Simulation summary

Formula  Symmetry  Case  Method  Remark  Result  expt.
NiBrI  R3m  Se substituting for I, 1 in 8  PBE+D3(BJ)  doubtful: the moment doesn't fit the electron count, so bands are partly filled on this k-mesh  calculated gap between filled and empty levels 0.000 eV  -
tetragonal ordered Mg0.5Cd0.5Se  I-42d, tetragonal  (110) facet, t_film = 4.2 Å  MACE-MPA-0 (machine-learned potential)  -  surface energy 0.3 J/m2  -
GeC  Cm  Al substituting for Ge (site 5 of 5), 1 in 15  DFT (LDA)  -  calculated widest gap near the Fermi level 2.068 eV; calculated gap between filled and empty levels 0.000 eV  -
lithium telluride  -  (111) surface slab, roughly 11 Å in thickness, outermost Li sites occupied by In  DFT (LDA)  -  calculated band gap 1.6 eV  -
rhombohedral ordered In0.6Ga0.2Al0.2As  R3m, rhombohedral  -  MACE-MPA-0 (machine-learned potential)  -  bulk modulus 55 GPa  -
boron phosphide  -  (110) surface slab, thickness t ≈ 10 Å  DFT-PBE  -  ionization energy 5.6 eV  -
Co  Fm-3m  -  DFT-PBE  -  net magnetic moment 1.6 μB/atom  saturation moment per atom 1.7 μB (fcc, approximate value)
trigonal ordered In0.5Ga0.5As0.5Sb0.5  P3m1, trigonal  (11-20) facet, t_film = 6.4 Å  DFT-PBEsol  -  electron affinity 4.6 eV  -
trigonal ZrTi2S6  P-3m1, trigonal  -  PW91  -  calculated gap between filled and empty levels 0.066 eV  -
orthorhombic indium(I) iodide  Cmcm, orthorhombic  (001) facet, t_film = 7.0 Å  DFT (LDA)  -  ionization energy 5.5 eV  -
orthorhombic Al2Cu  Pmmm, orthorhombic  -  DFT-PBEsol  -  lattice constant a 2.656 Å; lattice constant b 3.628 Å; lattice constant c 8.919 Å; density 4.542 g/cm³; mean distance to the nearest neighbour 2.644 Å; shortest distance between two atoms 2.641 Å  Al2Cu (θ, I4/mcm): density 4.27 g/cm³
Cd2PCl  P3m1  (11-20) surface, 8.6 Å film  DFT-PBEsol  -  mean distance to the nearest neighbour 2.489 Å; distance between the film's outermost nuclei 7.397 Å; shortest distance between two atoms 2.415 Å  -
trigonal HfWCN  P3m1, trigonal  -  DFT-PBEsol  -  lowest optical phonon at the zone centre (negative if imaginary) 126.7 cm⁻¹  -
monoclinic NbSnS2Se2  Pm, monoclinic  nanosheet, 3 layers thick  DFT-PBEsol  -  calculated band gap 0.0 eV  -
Sc2In2AlN5  Imm2  neutral Sc vacancy (site 2 of 2), 30-atom cell, from the pure elements  DFT-PBE  doubtful: it includes the strain energy of another functional's geometry  formation energy 8.5 eV  -
hexagonal Nb5MoN6  P-6m2, hexagonal  -  DFT (LDA)  -  formation energy -1.4 eV/atom  -